Q: What does r2SCAN+rVV10 give for the (111) surface of PdZn3 (Pm-3m) (8.8 Å film)?
A: The near-Fermi-level density of states (DOS, window half-width ≈ 0.2 eV) is 0.435 states/eV per atom.

Q: What does r2SCAN+D3(BJ)-ATM give for monoclinic Sc4GeO8 (1 0 0) (No. 12) (15.1 Å thick layer)?
A: The computed electronic band gap is 3.40 eV.

Q: What does SevenNet-0 (machine-learned potential) give for orthorhombic CoNi5 (1 0 0) (No. 65) (10.4 Å thick layer)?
A: The surface formation energy is 1.95 J m-2.

Q: What does DFT (PBEsol) give for monoclinic NiPd3Au3Al (No. 15)?
A: The ΔHf is -0.30 eV/atom.

Q: What does HISS give for Ni3AuSn2Sb (P1)?
A: The average volume per atom is 16.9 Å3/atom.

Q: What does rVV10 give for the neutral Co vacancy in tetragonal NbCoAl5 (No. 123) (28-atom supercell, referenced to the pure elements)?
A: The defect formation enthalpy ΔHf is 1.96 eV.

Task: estimate the SOGGA result for orthorhombic NaCuF3 (0 0 1) (No. 62) (8.1 Å thick layer).
Answer: net magnetization 0.05 μ_B/atom

Q: What does DFT-LDA give for tetragonal MoNi2Al (1 1 0) (No. 123) (5.7 Å thick layer)?
A: The work function is 4.78 eV.

Task: estimate the mBEEF result for the (110) surface of Ti2MoAu (P4/mmm) (9.1 Å film).
Answer: near-Fermi-level density of states (DOS, window half-width ≈ 0.2 eV) 0.742 states/eV per atom

Task: estimate the HSE06 hybrid DFT result for the (101) surface of Hf4FeSi (P4/mcc) (4.1 Å film).
Answer: near-Fermi-level density of states (DOS, window half-width ≈ 0.2 eV) 0.633 states/eV per atom

Q: What does rev-vdW-DF2 give for orthorhombic Se (No. 20)?
A: The lattice parameter along the a axis is 5.388 angstrom, the b-axis length is 8.920 angstrom, the cell length c is 4.704 angstrom, the crystal density is 4.640 g/cc, the mean distance to the closest neighbouring atom is 2.307 angstrom and the mean nearest-neighbour (NN) distance of selenium for a coordination number of 2 is 2.412 angstrom.
In the lab, Se (grey, P3121) shows a density of 4810 kg/m³.

Task: estimate the HSE06 hybrid DFT result for Ge incorporated on the Cu sublattice in orthorhombic La2Cu2O5 (No. 55) (1 out of 8) (remark: doubtful: the cell isn't fully relaxed).
Answer: near-Fermi-level density of states (DOS, window half-width ≈ 0.4 eV) 0.132 states/eV per atom

Q: What does HSE06 hybrid DFT give for Co at a substitutional site in hexagonal close-packed Ti (1 out of 36)?
A: The near-Fermi-level density of states (DOS, window half-width ≈ 0.4 eV) is 0.741 states/eV per atom.

Task: estimate the DFT (PBEsol) result for neutral S on the Ga site in tetragonal HfGaS (No. 129) (48 atoms/cell) (remark: doubtful).
Answer: near-Fermi-level density of states (DOS, window half-width ≈ 0.4 eV) 0.275 states/eV per atom

Q: What does r2SCAN meta-GGA give for tetragonal Sc5Pt4Ga (1 1 0) (No. 123) (9.3 Å thick layer)?
A: The surface formation energy is 1.25 J m-2.

Q: What does HISS give for Lu incorporated on the Hf sublattice in trigonal HfZr3STe7 (No. 156) (1 out of 4)?
A: The near-Fermi-level density of states (DOS, window half-width ≈ 0.4 eV) is 0.116 states/eV per atom.

Q: What does r2SCAN meta-GGA give for YPt2In (P21/m)?
A: The lattice parameter along the a axis is 5.680 angstrom, the b-axis length is 4.334 angstrom, the cell length c is 6.985 angstrom, the crystal density is 12.21 g/cc, the mean distance to the closest neighbouring atom is 2.821 angstrom and the angle between the a and c axes of the conventional cell is 110.0 deg.

Task: estimate the r2SCAN meta-GGA result for gamma′-TiCo3 (3 1 1) (5.3 Å thick layer) (remark: doubtful).
Answer: near-Fermi-level density of states (DOS, window half-width ≈ 0.2 eV) 0.712 states/eV per atom, spin polarization near the Fermi level -44.76 % and largest single-site spin moment (m_max) 1.878 Bohr magnetons

Task: estimate the HSE06 hybrid DFT result for tetragonal Sc2ZrAl5 (No. 139).
Answer: computed electronic band gap 0.00 eV

Task: estimate the HSEsol+SOC result for neutral H at an interstitial site in trigonal Ba3Sc2NbO9 (No. 164) (30 atoms/cell).
Answer: near-Fermi-level density of states (DOS, window half-width ≈ 0.4 eV) 0.335 states/eV per atom

Task: estimate the r2SCAN meta-GGA result for Ta4MoCr (P4/mmm).
Answer: near-Fermi-level density of states (DOS, window half-width ≈ 0.4 eV) 0.994 states/eV per atom

Q: What does r2SCAN meta-GGA give for a film, in (110) orientation, of TiTaMn (approximately 11 Å thick)?
A: The computed electronic band gap is 0.00 eV.

Q: What does PET-OMAD-S (machine-learned potential) give for Cu3GaAl2Se6 (C2)?
A: The ΔHf is -0.55 eV/atom.

Q: What does PBEsol+DMFT give for the neutral Sn vacancy in tetragonal CrRh6Sn (No. 123) (32 atoms/cell)?
A: The largest long-lived d-shell local moment in the paramagnetic state is 1.533 Bohr magnetons and the maximum equal-time d-shell moment is 2.602 Bohr magnetons.